DFT results

[r2SCAN] CeCuPH [P-3m1, no. 164]: average partial charge on cerium by Bader partitioning = 1.68 e, average partial charge on copper by Bader partitioning = 0.05 e, average partial charge on phosphorus by Bader partitioning = -1.20 e, average partial charge on hydrogen by Bader partitioning = -0.53 e
[r2SCAN] HfTi4Al [Cmmm, no. 65]: average partial charge on hafnium by Bader partitioning = -0.14 e
[r2SCAN+U] Ba3NiO4 [R-3, no. 148]: average partial charge on barium by Bader partitioning = 1.52 e, average partial charge on nickel by Bader partitioning = 0.95 e, average partial charge on oxygen by Bader partitioning = -1.37 e
[r2SCAN+U] SrCrO3 [I4/mcm]: average partial charge on strontium by Bader partitioning = 1.63 e, average partial charge on chromium by Bader partitioning = 2.08 e, average partial charge on oxygen by Bader partitioning = -1.24 e
[r2SCAN] Hg2IrF8 [C2/m, no. 12]: average partial charge on mercury by Bader partitioning = 1.40 e, average partial charge on iridium by Bader partitioning = 2.19 e, average partial charge on fluorine by Bader partitioning = -0.63 e
[r2SCAN] CaLa2Co2 [Cmmm, no. 65]: average partial charge on calcium by Bader partitioning = 0.36 e
[r2SCAN] Sr8AgSn2 [C2/m, no. 12]: average partial charge on strontium by Bader partitioning = 1.02 e, average partial charge on silver by Bader partitioning = -2.87 e, average partial charge on tin by Bader partitioning = -2.66 e
[r2SCAN] CoPd9Zn2 [P4/mmm]: average partial charge on cobalt by Bader partitioning = 0.60 e, average partial charge on palladium by Bader partitioning = -0.19 e, average partial charge on zinc by Bader partitioning = 0.57 e
[r2SCAN+rVV10] LaCeAg2Sb4 [P4mm, no. 99]: average partial charge on lanthanum by Bader partitioning = 1.52 e, average partial charge on cerium by Bader partitioning = 1.48 e, average partial charge on silver by Bader partitioning = -0.16 e, average partial charge on antimony by Bader partitioning = -0.67 e
[r2SCAN] Na4Ce3YS8 [R-3m]: average partial charge on sodium by Bader partitioning = 0.87 e, average partial charge on cerium by Bader partitioning = 1.87 e, average partial charge on yttrium by Bader partitioning = 2.04 e, average partial charge on sulfur by Bader partitioning = -1.39 e
[r2SCAN+rVV10] C13H13N4O7P [P-1, no. 2]: average partial charge on carbon by Bader partitioning = 0.15 e, average partial charge on hydrogen by Bader partitioning = 0.11 e
[r2SCAN] MnRuAl12 [Amm2, no. 38]: average partial charge on manganese by Bader partitioning = -4.42 e
[r2SCAN] WGaAl4 [P6_322, no. 182]: average partial charge on tungsten by Bader partitioning = -3.05 e
[r2SCAN] La5Ni [Cmcm, no. 63]: average partial charge on lanthanum by Bader partitioning = 0.31 e, average partial charge on nickel by Bader partitioning = -1.55 e
[r2SCAN] Y3MgFe [C2/m, no. 12]: average partial charge on yttrium by Bader partitioning = 0.89 e, average partial charge on magnesium by Bader partitioning = -0.96 e, average partial charge on iron by Bader partitioning = -1.71 e
[r2SCAN+U] BiW4O12 [Fmmm, no. 69]: average partial charge on bismuth by Bader partitioning = 2.04 e, average partial charge on tungsten by Bader partitioning = 3.02 e, average partial charge on oxygen by Bader partitioning = -1.18 e